DFT results

GGA-PBE run on MgCd2S2Se (P3m1) finished: atomic volume = 26.3 Å^3/atom